Simulation summary

Crystal & System & Theory & Remark & Change in transition-state energy from the clean surface, with both energies relative to the gas [eV] \\
\hline
reaction MoCp(CO)2(NO)* → MoCp(CO)(NO)* + CO* on Mo(321) precovered with 10.8 NH per nm² & A = 1.67 nm² & optB88-vdW//rev-vdW-DF2 & the same calculation in rev-vdW-DF2 missed its lab check on clean surfaces' barriers; the saddle has no imaginary mode on a rigid slab; an earlier saddle may be higher; it binds differently on the clean surface & 4.01 \\
Ru(0001) surface step (CH3)2NNH2(a) → CH3N(CH2)NH2(a) + H(a) (1.9 MeCp/nm² preadsorbed) & A = 1.59 nm² & RPBE//rev-vdW-DF2 & the clean surface's cell may differ in width & 0.76 \\